{"compound": "IrAuZn2", "space_group": "Cmmm, orthorhombic", "method": "r2SCAN", "formation energy from the elements [eV per atom]": -0.24}